DFT results

Compound  Symmetry  System  Theory  Remark  Result
Al(CH3)Cl* fragmentation step giving AlCl* + CH3* on an Ni(111) slab  -  -  RPBE//rev-vdW-DF2  this method puts whole depositions too far uphill  ΔE_rxn (species adsorbed separately) 0.02 eV
amorphous Al2O3 film surface with an areal OH density of 7.2/nm²  -  reaction Mo(CO)6 → Mo(CO)5* + CO at a full inhibitor layer of CF3COOH (bound by CF3COOH + OH* → C2O2F3* + H2O; 3.6 per nm²), less one molecule per cell,, 1.11 nm² cell, gas at 10 Pa  transition-state theory on optB88-vdW//r2SCAN+rVV10  not checked against measurements; one patch of a glass that a learned potential made; the slab has a lower form; with estimated vibrations  log10 of the surface reaction rate constant relative to the adsorbed state, k in s⁻¹, T = 250 °C -3.0
4H-silicon carbide  P63mc  platinum incorporated on the silicon sublattice, on the 2b site with 4 C neighbours at a mean 1.89 Å, with the pure elements as reservoirs  DFT-HSE06  a hybrid suits this metal reservoir poorly; not checked against measurements  formation energy for EF in the middle of the band gap 5.40 eV; most stable charge state with the Fermi level at midgap 0.00 e; formation energy in the +2 charge state with the Fermi level at the valence band maximum 3.64 eV; formation energy in the +1 charge state with the Fermi level at the valence band maximum 4.25 eV; formation energy in the 0 charge state with the Fermi level at the valence band maximum 5.40 eV; formation energy in the -1 charge state with the Fermi level at the valence band maximum 7.08 eV
two-atom system of uncharged Xe and Ta in free space  -  lowest electronic state found  scalar-relativistic r2SCAN  -  HOMO energy at 0.4 Å -4.64 eV; HOMO energy at 0.45 Å -4.71 eV; HOMO energy at 0.5 Å -5.37 eV; HOMO energy at 0.6 Å -4.71 eV; HOMO energy at 0.7 Å -2.49 eV; HOMO energy at 0.8 Å -2.91 eV
adsorbate-free anatase TiO2(101)  -  etch step *Ti + *OH + HF(g) → *Ti-F + H2O(g) (HF turning OH into H2O; once the site has reacted with 1 HF), 1.16 nm² cell  r2SCAN+rVV10  not checked against measurements; a better way to the gas may need less  desorption energy (E_des) of the gas-phase product 0.87 eV
InGaZnO4 with an amorphous structure  -  O atom (bonded to 2 In and 1 Zn; to 2 In, 1 Ga and 1 Zn without the defect; 3.70 Å from the defect) at interstitial H (charge +1; as a hydroxyl; nearest metals Ga at 2.6 Å, In at 2.6 Å, Zn at 2.6 Å, Zn at 2.9 Å and Ga at 3.2 Å)  HSE06 on r2SCAN geometries  such values missed their lab check; a learned potential made the glass; includes a lasting rearrangement of the glass  ¹⁷O quadrupole coupling C_Q (eQV_zz/h) 3.45 MHz
gaseous MoCl5(AsH3)  -  name: (arsine)pentachloromolybdenum  ωB97X-D3(BJ)  -  max. bond angle Cl-Mo-Cl 158 deg
two-atom system of uncharged Ti and Mo in free space  -  lowest electronic state found, relative to the separate atoms  scalar-relativistic r2SCAN  not checked against measurements  potential energy of interaction with the atoms 0.6 Å apart 895.6 eV; potential energy of interaction with the atoms 0.7 Å apart 523.8 eV; potential energy of interaction with the atoms 0.8 Å apart 299.4 eV
gaseous AlCp  -  10 Pa in 100 Pa of N2  unimolecular rate theory on ωB97M(2)//PBE0-D3(BJ)  the same calculation in ωB97M-V missed its lab check on main-group rates  log k upper limit (base 10, k in s⁻¹) for total one-step unimolecular decomposition at 100 °C -38.4; log k upper limit (base 10, k in s⁻¹) for total one-step unimolecular decomposition at 200 °C -26.5; log k upper limit (base 10, k in s⁻¹) for total one-step unimolecular decomposition at 300 °C -18.7; log k upper limit (base 10, k in s⁻¹) for total one-step unimolecular decomposition at 400 °C -13.3; conservative (lower-bound) decomposition temperature, total one-step unimolecular rate of 0.01 s⁻¹ 785 °C
dissociation of adsorbed C2H2 into adsorbed CHC and H on Ru(0001)  -  -  rev-vdW-DF2  -  C–H distance in the transition state, breaking bond 1.59 Å; magnitude of the imaginary frequency at the transition state in the rigid-slab approximation 917 cm-1; net QTAIM charge on the adsorbate in the transition state -0.71 e; ZPE correction to the forward barrier -0.14 eV
hydroxylated (101) surface of α-cristobalite SiO2, 4.9 OH nm⁻², all single silanols  -  reaction Zn-O-H* + HfCl4 → Zn-O-HfCl3* + HCl (next cycle's ligand exchange; following O-H* + ZnMe2 → O-ZnMe* + CH4 and then O-ZnMe* + H2O → O-Zn(OH)* + CH4; the grafted Zn is bonded to one O and one OH of the surface), 1.63 nm² cell  transition-state theory on HSE06-D3(BJ)//r2SCAN+rVV10  r2SCAN+rVV10 missed its lab check on barriers; the products lie above the transition state  log10 k (s⁻¹) for barrier crossing from the adsorbed state, 100 °C -3.7; log10 k (s⁻¹) for barrier crossing from the adsorbed state, 200 °C -0.1; log10 k (s⁻¹) for barrier crossing from the adsorbed state, 300 °C 2.3; log10 k (s⁻¹) for barrier crossing from the adsorbed state, 400 °C 3.9
dissociation of adsorbed CH2C(CH)CCH into adsorbed CH2C(C)CCH and adsorbed H on the Ru/Si-terminated (110) surface of CsCl-type RuSi  -  -  optB88-vdW//rev-vdW-DF2  not checked against measurements  ΔE_rxn (species adsorbed separately) 0.71 eV
C vacancy near the interface of SiO2 on 4H-SiC(11-20)  -  0.8 Å into the 4H-SiC from interface 2, at a site bonded to 1 O + 3 Si  HISS  one site in one model; not converged with the cell's size; a charge may be bound only by the small cell; an unsure charge correction; the same calculation in HSE06 missed its lab check  ε(-3/-4) − E_VBM, 4H-SiC 3.61 eV
cobalt  Fm-3m  diffusion of interstitial hydrogen, ferromagnetic, no tunneling, under 1 bar of H2, as if the solution stayed dilute and no compound formed  r2SCAN + harmonic transition-state theory on rescaled RPBE geometries and vibrations  the same calculation in RPBE missed its lab check on activation energies; this functional tends to overestimate metals' moments  base-10 logarithm of the permeability in atoms per meter per second at 100 °C 6.1; base-10 logarithm of the permeability in atoms per meter per second at 400 °C 12.0; base-10 logarithm of the permeability in atoms per meter per second at 800 °C 14.8
[In(C4H5NO4)(H2O)4]+ in water  -  capped trigonal prismatic, singlet, ligand bound by 1 amine N and 2 carboxyl O; ligand, in any protonation state: iminodiacetate  B3LYP-D4/C-PCM with no outer waters  -  O–H bond length for the most positively charged H 0.973 Å; zero-point vibrational energy (ZPVE) 526.2 kJ mol⁻¹; ligancy of In 7
Re2Al  I4/mmm  rhenium self-interstitial, in an open site, not as a dumbbell, lowest such form found  RPBE + dilute-defect thermodynamics with r2SCAN vibrations  not checked against measurements  log10 of the equilibrium defect concentration per lattice site at 400 °C in the stoichiometric crystal -54.7; log10 of the equilibrium defect concentration per lattice site at 400 °C with 0.2 at.% excess Al -57.0; log10 of the equilibrium defect concentration per lattice site at 400 °C with 0.2 at.% excess Re -52.4